compound & system & method & remark & result \\
\hline
isolated neutral Sr–Pd diatomic system & lowest electronic state found, relative to the separate atoms & scalar-relativistic MP2 & not checked against measurements & interatomic potential energy U(r) at r = 1.1 Å 118.0 eV; interatomic potential energy U(r) at r = 1.2 Å 73.38 eV; interatomic potential energy U(r) at r = 1.3 Å 45.59 eV; interatomic potential energy U(r) at r = 1.4 Å 27.89 eV; interatomic potential energy U(r) at r = 1.5 Å 16.54 eV; interatomic potential energy U(r) at r = 1.6 Å 9.283 eV \\
gas-phase ligand exchange RhCp(CO)2 + AlH3 → RhH(CO)2 + AlH2Cp & - & PBE0-D3(BJ)//ωB97X-D3(BJ) & not checked against measurements & ΔH$_{rxn}$ at 298 K 86.6 kJ/mol \\
β-Si$_{3}$N$_{4}$(0001) termination carrying 6.0 NH$_{2}$ + 6.0 NH per nm² & Zr atom (in C9H17N2Zr; bonded to 2 N and 5 C, and to N of the surface) of the adsorbed product of the step N-H* + ZrCp(NMe2)3 → N-Zr(C5H5)(NMe2)2* + HNMe2, coverage 0.67 per nm² & PBEsol ΔSCF on r2SCAN+rVV10 geometries & not checked against measurements; the product may have lower forms; less sure for a transition metal in a compound & core-level Zr 3d5/2 binding-energy shift (relative to Zr bonded to 3 N and 5 C in gaseous ZrCp(NMe2)3) -0.83 eV \\
surface reaction Al(N(CH$_{3}$)$_{2}$)(acac)(ads) → Al(N(CH$_{3}$)$_{2}$)(ads) + acac(ads) on NiAl(110) with Al/Ni termination & acac: acetylacetonate & rev-vdW-DF2 & this method missed its lab check & intrinsic activation energy of the surface step, from the adsorbed reactant 1.87 eV \\